Simulation summary

rearranged form of amorphous Al2O3 with OH, recoil ejection of Al from the surface, kick along the outward normal to the Al atom, which has 4 Al-O bonds to the surface and lies 3.04 Å below the highest atom, 1.11 nm² cell at 0 K
functional: r²SCAN
remark: not checked against measurements; a learned potential made the glass
unrelaxed removal energy of neutral Al (all atoms fixed): 16.86 eV

SiH3(NMe2) adsorbed on α-quartz SiO2(10-10) with 7.6 vicinal silanols per nm², molecularly adsorbed at 0.76 per nm²
functional: RPBE-D3//r2SCAN+rVV10
remark: the same calculation in r2SCAN+rVV10 missed its lab check
E_ads (negative for stable adsorption): -0.70 eV

reaction Ru(cymene)(chd)* → Ru(cyclo[C(CH(CH3)2)CHCHC(CH2)CHCH])(chd)* + H* on Ru(0001) precovered with 7.5 O per nm², 1.59 nm² cell, chd: 1,3-cyclohexadiene, cymene: p-cymene
functional: rev-vdW-DF2
remark: this method missed its lab check on clean surfaces' barriers; includes a transfer of charge that depends on the cell, and is probably overstated
activation energy from the adsorbed reactant: 0.61 eV

cobalt interstitial in amorphous MgSiO₃, averaged over the lowest-energy site in each cell
functional: r2SCAN+rVV10 on r2SCAN geometries
remark: not checked against measurements; a learned potential made the glass; inside a band
E(2+/3+) - E_VBM: -0.08 eV

aqueous cleavage of the Si-H bond of SiH(NH2)2-H (a cluster model of hydrogen-rich nitride or polysilazane) by F⁻, microsolvated by 3 extra waters, 1 mol/L etchant, associative route
functional: ωB97M-V/SMD//B3LYP-D4
remark: this method missed its lab check
electronic energy ΔE of the prereaction complex referenced to the free reactants: -33.5 kJ/mol
electronic energy of the first transition structure (Si–O formation accompanied by 2 H transfers) measured from the reactants at infinite separation: 38.5 kJ/mol
Eel(INT1, adduct) − Eel(separated reactants): -62.9 kJ/mol
electronic energy of TS2 (Si–F bond formation) relative to separated reactants: -10.2 kJ/mol
Eel(INT2, adduct) − Eel(separated reactants): -44.5 kJ/mol
third-step (Si–H bond scission) transition-state electronic energy relative to the reactants at infinite separation: 14.2 kJ/mol

gallium zinc oxide (amorphous, 1 Ga per 5 Zn), Zn atom (with a share of the trapped electrons; neighbours O at 1.96, 1.99 and 2.08 Å; nearest metal Zn at 2.48 Å; 1.87 Å from the defect) at an O vacancy (charge 0; the missing O was bonded to 4 Zn; nearest metals Zn at 1.5 Å, Zn at 1.5 Å, Zn at 1.9 Å, Zn at 2.4 Å and Zn at 3.4 Å)
functional: LAK ΔSCF on r2SCAN geometries
remark: not checked against measurements; a learned potential made the glass
Zn 2p core-level binding energy shift relative to the Zn average in the defect-free film: 0.33 eV

CdSe:Al (wurtzite, P63mc) with Al_Cd on 6.25% of the Cd sublattice, 1.1×10²¹ cm⁻³, periodic dopant array, charge state q = 0, cell fixed to the undoped r2SCAN+rVV10 lattice, no SOC
functional: LAK on r2SCAN geometries
remark: not checked against measurements
M_rms·V_cell for dopant scattering of electrons (q = 0.45 Å⁻¹, states 0.98 eV from Ec): 100 eV Å³

A-type lanthanum oxide, Si_La–V_O complex, charge +2, spin 1/2, on the O site with 6 La at a mean 2.73 Å, about Cs symmetry, nucleus: La with 6 O at 2.33 to 2.66 Å, 3.85 Å from the atom with the most spin, mean of 2 alike
functional: HSE06
atomic spin population (Voronoi partitioning): 0.151 electrons
local s-channel spin population (PAW-sphere projection): 0.004 electrons
p-orbital spin population in the atom's PAW sphere: 0.011 electrons
atomic d spin population ρd (PAW sphere): 0.024 electrons
f-orbital spin population in the atom's PAW sphere: 0.007 electrons

single Au adatom on single-layer WSe₂ with its in-plane lattice constant expanded by 3% in both directions
functional: rev-vdW-DF2
remark: the same calculation in r2SCAN+rVV10 missed its lab check on barriers
minimum activation energy for surface diffusion by hopping: 0.045 eV

β-Ga₂O₃(010), hydroxylated, terminal OH 5.8 nm⁻², bridging OH 5.8 nm⁻², reaction O-InEt2* + H2O → O-InEt(OH)* + C2H6 (co-reactant's ligand exchange; following O-H* + InEt3 → O-InEt2* + C2H6; the grafted In is bonded to one O and two OH of the surface), 1.37 nm² surface cell
functional: RPBE//r2SCAN+rVV10
remark: not checked against measurements
binding energy before reaction (negative if bound): -0.21 eV
reaction energy from separated reactants to separated products: -1.26 eV
reaction energy at the most stable site found, from separated reactants to separated products: -1.99 eV
ΔE_rxn from the separated reactants to the adsorbed products, prior to desorption: -1.05 eV
energy of desorption of the gaseous product: -0.20 eV

alpha-gallium nitride, Ca_Ga–P_N complex, total magnetic moment 0 μB for q = +1 and 1 μB for q = 0, metastable configuration at q = 0
functional: DD-r2SCAN
remark: a lower electronic state was found; such values missed their lab check
lattice relaxation energy in charge state +1, starting from the relaxed structure of charge state 0: 1.62 eV
lattice relaxation energy in charge state 0, starting from the relaxed structure of charge state +1: 2.37 eV

indium gallium oxide (amorphous, 1 In per 1 Ga), O atom (bonded to 4 In at 2.11 to 2.35 Å), pristine, quenched model 7
functional: HSE06 on r2SCAN geometries
remark: such values missed their lab check; a learned potential made the glass
¹⁷O quadrupolar coupling constant C_Q: 1.60 MHz